{"compound": "nitrogen diffusion from below toward the Rh(100) surface", "system": "10.4 at./nm² of adsorbed N (6 per simulation cell), weakest-bound atom migrating from the deeper (2.15–4.3 Å) to the shallower (≤ 2.15 Å) subsurface region, most stable site in each, others as surface spectators", "method": "r2SCAN+rVV10 + harmonic transition-state theory on rescaled rev-vdW-DF2 geometries and vibrations", "remark": "not checked against measurements; a whole plane shifted sideways, so it may depend on the slab's size", "log₁₀[k(200 °C)/s⁻¹]": 5.3, "log₁₀[k(300 °C)/s⁻¹]": 6.7, "log₁₀[k(400 °C)/s⁻¹]": 7.6}